First-principles data

According to HSE06, Y3Sc2 (R-3m) has a DOS within ~0.4 eV of E$_{F}$ of 1.292 states/eV per atom.
At the HSE06 level, MnFeAl (P4/nmm) (remark: doubtful) shows an average volume per atom of 14 Å3/atom.
According to PBEsol, a Pd substitutional on Au ($\mathrm{Pd_{Au}}$) in ZrAuAl$_{2}$ (P4/mmm) (1 out of 8) has a substitution energy of -0.2 eV.
According to LDA, a (1 0 0) slab of YRh$_{2}$Ga$_{2}$ (P4/nmm) (4.2 Å thick film) has a vacuum work function of 4.1 eV.